Compound  Case  Method  Remark  Mean distance between titanium and its coordinating neighbours [angstrom]  Effective coordination number of Ti  Mean distance between tungsten and its coordinating neighbours [angstrom]  Effective coordination number of W  Mean distance between scandium and its coordinating neighbours [angstrom]  Effective coordination number of Sc
TiO2:Sc,W (α-PbO2 type, 2 Sc_Ti + 1 W_Ti per 16 f.u.)  stress-free P1 structure, lowest-energy arrangement identified  r2SCAN+rVV10  not checked against measurements; the α-PbO2-type cell's phonons weren't tested  1.938  5.4  1.896  5.6  2.084  5.9